At the LDA level, LaCrC2 [Amm2] shows a formation energy per atom of -0.1 eV/atom.
According to optB88-vdW, NiAg [Pmma] (remark: doubtful: it includes the strain energy of another functional's geometry) has a formation energy per atom of 0.3 eV/atom.
At the RPA@r²SCAN level, ZrS (zirconium monosulfide) [P4/nmm] (remark: doubtful: it includes the strain energy of another functional's geometry) shows a formation energy per atom of -1.7 eV/atom.
According to PET-OMat-S (machine-learned potential), Zr12Al5TlN6 [P-62m] has a formation energy per atom of -1.1 eV/atom.
According to LDA, SnPb8Si3 [P3m1] (remark: doubtful: it includes the strain energy of another functional's geometry) has a formation energy per atom of 0.4 eV/atom.
At the LDA level, Pb3Zn3SeTe5 [P2/m] (remark: doubtful: it includes the strain energy of another functional's geometry) shows a formation energy per atom of -0.2 eV/atom.
At the PET-OMAD-S (machine-learned potential) level, TlInZn2Bi2 [Cm] shows a formation energy per atom of 0.1 eV/atom.
At the PBEsol level, Hf4IrZn3 [Pmmm] shows a formation energy per atom of -0.4 eV/atom.
At the PBEsol level, Sc4CoZnAlGa [R3m] shows a formation energy per atom of -0.5 eV/atom.
According to LDA, SnSTe [P3m1] has a formation energy per atom of -0.2 eV/atom.
According to AM05, Sr2CuPd3P4 [P-4m2] (remark: doubtful: it includes the strain energy of another functional's geometry) has a formation energy per atom of -0.8 eV/atom.
According to r2SCAN, SrLaRu2Pb2 [P4mm] has a formation energy per atom of -0.3 eV/atom.
At the LDA level, RhGe4 [P3_121] (remark: doubtful: it includes the strain energy of another functional's geometry) shows a formation energy per atom of -0.2 eV/atom.
At the vdW-DF-C09 level, IrCoSi [P4/nmm] (remark: doubtful: it includes the strain energy of another functional's geometry) shows a formation energy per atom of -0.4 eV/atom.
According to r2SCAN, Ga3Al2As2Sb3 [I-4m2] has a formation energy per atom of -0.3 eV/atom.
According to MACE-MPA-0 (machine-learned potential), Ag2CdGeS3Te [Cm] has a formation energy per atom of -0.3 eV/atom.
According to AM05, Sc2Ru4GaIn [P4/mmm] (remark: doubtful: it includes the strain energy of another functional's geometry) has a formation energy per atom of -0.3 eV/atom.
According to PET-OMat-S (machine-learned potential), LaPd4Al3 [R-3m] has a formation energy per atom of -0.9 eV/atom.
According to LAK, CsRbHgTe [P-43m] has a formation energy per atom of -0.9 eV/atom.
According to TM, MgCo4Zn3 [P4/mmm] (remark: doubtful: it includes the strain energy of another functional's geometry) has a formation energy per atom of 0.1 eV/atom.
At the r2SCAN level, Hf3TiO8 [I-42m] shows a formation energy per atom of -3.6 eV/atom.
At the PBEsol+D3(BJ) level, C8H24Cl2AuN4O8 [P-1] (remark: doubtful: it includes the strain energy of another functional's geometry) shows a formation energy per atom of -0.2 eV/atom.
According to PET-OMat-S (machine-learned potential), Fe9Al2Ge [P-3m1] has a formation energy per atom of -0.2 eV/atom.
According to r2SCAN, Na4SrCS [P-6m2] has a formation energy per atom of 0.0 eV/atom.
According to r2SCAN, Cu3GaTe4 [I-42m] has a formation energy per atom of -0.2 eV/atom.
At the PBEsol level, CaCoNi2Ga4 [R-3m] shows a formation energy per atom of -0.4 eV/atom.
At the PET-MAD-S 1.6 (machine-learned potential) level, HfVMo2N4 [P3m1] shows a formation energy per atom of -0.9 eV/atom.
According to r²SCAN+rVV10, Sn3Nb2SSe9 [P3m1] has a formation energy per atom of -0.6 eV/atom.
At the PBEsol level, Co3NiCu2 [Amm2] shows a formation energy per atom of 0.1 eV/atom.
At the SevenNet-l3i5 (machine-learned potential) level, ReFe4Co4Ni [P4mm] (remark: doubtful: it relaxed to a cell whose proportions differ from the given one's by over 8%) shows a formation energy per atom of 0.0 eV/atom.
According to HSE06, HgZr2Mo [P4/mmm] (remark: doubtful: it includes the strain energy of another functional's geometry) has a formation energy per atom of -0.2 eV/atom.
At the PBEsol level, V3Fe2 [C2/m] shows a formation energy per atom of -0.1 eV/atom.